PET-OMat-S+D3(BJ) (machine-learned potential) gives Mg₅ZnSTe₅ (space group P3m1) a VRH shear modulus G of 12.07 GPa, a Young's modulus (Voigt–Reuss–Hill average) of 32.96 GPa, a C11 of 57.43 GPa, a C12 of 34.20 GPa, a C13 of 29.23 GPa and a C33 of 67.35 GPa.

SevenNet-0 (machine-learned potential) gives HgMg₂Zn₂STe₄ (space group P1) a VRH shear modulus G of 12.77 GPa, a Young's modulus (Voigt–Reuss–Hill average) of 34.60 GPa, a Poisson's ratio (Voigt–Reuss–Hill average) of 0.355, a polycrystalline longitudinal elastic wave velocity vl of 3.359 km s⁻¹, a shear sound speed (polycrystalline) of 1.593 km s⁻¹ and a Debye temperature derived from elastic moduli of 170.9 K.

PET-OMAD-S (machine-learned potential) gives Zr₂Cu₃AgGe₄ (space group C222) a VRH shear modulus G of 33.66 GPa, a Young's modulus (Voigt–Reuss–Hill average) of 92.54 GPa, a Poisson's ratio (Voigt–Reuss–Hill average) of 0.375, a polycrystalline longitudinal elastic wave velocity vl of 4.551 km s⁻¹, a shear sound speed (polycrystalline) of 2.037 km s⁻¹ and a Debye temperature derived from elastic moduli of 272.7 K.

MACE-MPA-0 (machine-learned potential) predicts that V₄WIr₅ (space group P4/mmm) has a VRH shear modulus G of 130.3 GPa, a Young's modulus (Voigt–Reuss–Hill average) of 336.6 GPa, a C11 of 511.2 GPa, a C12 of 117.8 GPa, a C13 of 186.7 GPa and a C33 of 423.5 GPa.

GGA-PBEsol predicts that IrCuO₄ (space group Cmmm) (remark: doubtful) has a VRH shear modulus G of 52.32 GPa, a Young's modulus (Voigt–Reuss–Hill average) of 143.4 GPa, a Poisson's ratio (Voigt–Reuss–Hill average) of 0.370, a polycrystalline longitudinal elastic wave velocity vl of 5.422 km s⁻¹, a shear sound speed (polycrystalline) of 2.461 km s⁻¹ and a Debye temperature derived from elastic moduli of 380.3 K.

MACE-MPA-0 (machine-learned potential) predicts that MoFe₃B₄ (space group Cm) has a VRH shear modulus G of 124.2 GPa, a Young's modulus (Voigt–Reuss–Hill average) of 316.8 GPa, a max. Γ phonon freq. (computed cell) of 807.7 1/cm, an energy difference ΔE with respect to the Pm ordered configuration of 15.60 meV atom⁻¹, a Poisson's ratio (Voigt–Reuss–Hill average) of 0.276 and a polycrystalline longitudinal elastic wave velocity vl of 7.352 km s⁻¹.

r²SCAN gives VNiSb (space group P6₃/mmc) (remark: doubtful) a VRH shear modulus G of 57.50 GPa, a Young's modulus (Voigt–Reuss–Hill average) of 149.7 GPa, a max. Γ phonon freq. (computed cell) of 261.2 1/cm, a Poisson's ratio (Voigt–Reuss–Hill average) of 0.302, a polycrystalline longitudinal elastic wave velocity vl of 4.866 km s⁻¹ and a shear sound speed (polycrystalline) of 2.591 km s⁻¹.

PBEsol+D3(BJ) gives KAlSe2 (space group I4/mcm) a VRH shear modulus G of 23.29 GPa, a Young's modulus (Voigt–Reuss–Hill average) of 56.81 GPa, a C11 of 58.39 GPa, a C12 of 17.42 GPa and a C13 of 14.01 GPa.

MEAM (force field) gives CrFe₃ (space group R3̄m) a VRH shear modulus G of 85.52 GPa, a Young's modulus (Voigt–Reuss–Hill average) of 222.0 GPa, a C11 of 312.3 GPa, a C12 of 124.7 GPa, a C13 of 108.2 GPa and a C33 of 339.6 GPa.

PET-OMAD-S (machine-learned potential) predicts that Cd3Hg2Se5 (space group Imm2) has a VRH shear modulus G of 14.39 GPa, a Young's modulus (Voigt–Reuss–Hill average) of 39.45 GPa, a Poisson's ratio (Voigt–Reuss–Hill average) of 0.371, a polycrystalline longitudinal elastic wave velocity vl of 3.251 km s⁻¹, a shear sound speed (polycrystalline) of 1.474 km s⁻¹ and a Debye temperature derived from elastic moduli of 162.1 K.

SevenNet-0 (machine-learned potential) predicts that Ca₅Au₄In (space group P4/mmm) has a VRH shear modulus G of 15.60 GPa, a Young's modulus (Voigt–Reuss–Hill average) of 42.01 GPa, a C11 of 65.74 GPa, a C12 of 35.57 GPa, a C13 of 37.33 GPa and a C33 of 59.05 GPa.

PET-OMat-S (machine-learned potential) predicts that WIrNi₂ (space group I4/mmm) has a VRH shear modulus G of 113.3 GPa, a Young's modulus (Voigt–Reuss–Hill average) of 297.6 GPa, a C11 of 387.7 GPa, a C12 of 247.4 GPa, a C13 of 194.1 GPa and a C33 of 355.2 GPa.